DFT results

According to an optimally tuned hybrid (PBE-based, with a spin-orbit correction), Ca4Bi2O (I4/mmm, #139) has a calculated Eg^dir − Eg (optimally tuned hybrid) of 0.34 eV.
According to an optimally tuned hybrid (PBE-based, with a spin-orbit correction), Al2SiTe (I-42d, #122) has a calculated Eg^dir − Eg (optimally tuned hybrid) of 0.00 eV.
According to an optimally tuned hybrid (PBE-based, with a spin-orbit correction), BST50 (I4mm, #107) has a calculated Eg^dir − Eg (optimally tuned hybrid) of 0.00 eV.
According to an optimally tuned hybrid (PBE-based, with a spin-orbit correction), cubic BAs (F-43m) has a calculated Eg^dir − Eg (optimally tuned hybrid) of 2.12 eV.
According to an optimally tuned hybrid (PBE-based, with a spin-orbit correction), Ag2ZnSiTe4 (I-4) has a calculated Eg^dir − Eg (optimally tuned hybrid) of 0.00 eV.
According to an optimally tuned hybrid (PBE-based, with a spin-orbit correction), AgGaTeSe (I2_12_12_1, #24) has a calculated Eg^dir − Eg (optimally tuned hybrid) of 0.00 eV.
At the an optimally tuned hybrid (PBE-based, with a spin-orbit correction) level, pyrochlore yttrium zirconate shows a calculated Eg^dir − Eg (optimally tuned hybrid) of 0.02 eV.
According to an optimally tuned hybrid (PBE-based, with a spin-orbit correction), Ag4CdSi2S7 (Cc, #9) has a calculated Eg^dir − Eg (optimally tuned hybrid) of 0.31 eV.